Simulation summary

reaction Rh(EtCp)(chd)* → Rh(cyclo[CH2CHCHCHCHCH])(EtCp)* + H* on Rh(100), chd: 1,3-cyclohexadiene; RPBE//rev-vdW-DF2 (remark: this method puts whole depositions too far uphill; an adsorbate's ring lies on the surface, and has nearly left its metal); reaction energy (each species adsorbed separately) -2.00 eV
reaction Ir(MeCp)(cod)* + O* → Ir(cyclo[C(CH2)CHCHCHCH])(cod)* + OH* on Ir(100), cod: 1,5-cyclooctadiene; optB88-vdW//rev-vdW-DF2 (remark: this method puts whole depositions too far uphill; an adsorbate's ring lies on the surface, and has nearly left its metal); reaction energy (each species adsorbed separately) -3.32 eV
reaction Ru(chd)(CO)3* → Ru(cyclo[CH2CHCHCHCHCH])(CO)3* + H* on Ru(10-11), chd: 1,3-cyclohexadiene; RPBE//rev-vdW-DF2 (remark: this method puts whole depositions too far uphill; an adsorbate's ring lies on the surface, and has nearly left its metal); reaction energy (each species adsorbed separately) -0.74 eV
dried amorphous SiO2, with strained, exposed Si and 1.4 free OH per nm², reaction O-H* + InMe3 → O-InMe2* + CH4 (first ligand exchange), simulation box cross-sectional area: 1.45 nm2; RPBE//r2SCAN+rVV10 (remark: not checked against measurements; one patch of a glass that a learned potential made); reaction energy (from the separated reactants to the separated products) -0.84 eV; reaction energy (from the separated reactants to the adsorbed products, before desorption) -0.78 eV; desorption energy of the gaseous product -0.06 eV
surface reaction Mo(CH2CHCH2)3(CH2CHCH)_ads → Mo(CH2CHCH2)3_ads + CH2CHCH_ads on Mo(110) with an O precoverage of 9.1 × 10¹⁴ atoms/cm², slab area 1.75 × 10⁻¹⁴ cm² per cell; optB88-vdW//rev-vdW-DF2 (remark: this method puts whole depositions too far uphill); reaction energy (each species adsorbed separately) -0.67 eV
the reaction Al(CH3)Cl2* → Al(CH3)Cl* + Cl* on Al-terminated Ni2Al3(10-11); rev-vdW-DF2 (remark: this method puts whole depositions too far uphill); reaction energy (each species adsorbed separately) 0.18 eV